Calculated properties

r2SCAN predicts that an In₂Ni₂Ca(010) slab [C2/m, monoclinic] (8.0 Å film) has a WF of 3.8 eV.